Simulation summary

Within r2SCAN meta-GGA, LiCaAl3N4 [I41/a] is found to have a phononic thermal conductivity κph parallel to the crystallographic a axis at 300 K from the BTE at the r2SCAN level of 3.66 W/m·K, a BTE-calculated b-direction phonon thermal conductivity κph at 300 K in r2SCAN of 3.66 W/m·K, a κL,c(300 K) from DFT (r2SCAN) + phonon BTE of 5.17 W/m·K, a phonon mean free path at 50% cumulative lattice thermal conductivity at 300 K (BTE, r2SCAN) of 14.9 nm, a κL (avg., isotopically pure, 300 K, r2SCAN-BTE) of 4.21 W/m·K and a four-phonon contribution to the total scattering rate of heat-carrying phonons at 300 K (BTE, r2SCAN) of 12.3 %.
Al11O15N [P1] was studied in r2SCAN meta-GGA, where its phononic thermal conductivity κph parallel to the crystallographic a axis at 300 K from the BTE at the r2SCAN level equals 29.30 W/m·K, its BTE-calculated b-direction phonon thermal conductivity κph at 300 K in r2SCAN equals 29.17 W/m·K, its κL,c(300 K) from DFT (r2SCAN) + phonon BTE equals 27.03 W/m·K, its phonon mean free path at 50% cumulative lattice thermal conductivity at 300 K (BTE, r2SCAN) equals 138.0 nm, its κL (avg., isotopically pure, 300 K, r2SCAN-BTE) equals 28.49 W/m·K and its four-phonon contribution to the total scattering rate of heat-carrying phonons at 300 K (BTE, r2SCAN) equals 2.2 %.
Within r²SCAN+rVV10, CaGaAlSe4 [I-4] is found to have a phononic thermal conductivity κph parallel to the crystallographic a axis at 300 K from the BTE at the r2SCAN level of 0.85 W/m·K, a BTE-calculated b-direction phonon thermal conductivity κph at 300 K in r2SCAN of 0.85 W/m·K, a κL,c(300 K) from DFT (r2SCAN) + phonon BTE of 0.46 W/m·K, a phonon mean free path at 50% cumulative lattice thermal conductivity at 300 K (BTE, r2SCAN) of 4.0 nm, a κL (avg., isotopically pure, 300 K, r2SCAN-BTE) of 0.72 W/m·K and a four-phonon contribution to the total scattering rate of heat-carrying phonons at 300 K (BTE, r2SCAN) of 31.0 %.
Within r2SCAN meta-GGA, Zn2Ga2O5 [R3m] is found to have a phononic thermal conductivity κph parallel to the crystallographic a axis at 300 K from the BTE at the r2SCAN level of 10.80 W/m·K, a BTE-calculated b-direction phonon thermal conductivity κph at 300 K in r2SCAN of 10.80 W/m·K, a κL,c(300 K) from DFT (r2SCAN) + phonon BTE of 9.18 W/m·K, a phonon mean free path at 50% cumulative lattice thermal conductivity at 300 K (BTE, r2SCAN) of 26.4 nm, a κL (avg., isotopically pure, 300 K, r2SCAN-BTE) of 10.48 W/m·K and a four-phonon contribution to the total scattering rate of heat-carrying phonons at 300 K (BTE, r2SCAN) of 7.0 %.